Calculated properties

r²SCAN+U+rVV10 shifted to the HSE06 gap predicts that CsTlMn₂Cl₆ [C2/c] has an onset of direct absorption at 1 per μm of 4.99 eV, a calculated onset above band gap of 0.11 eV, an onset of direct absorption at 10 per μm of 5.24 eV, a direct absorption at 589 nm of 0.00 per μm and an efficiency of an ideal solar cell 0.5 μm thick by direct absorption of 0.0 %.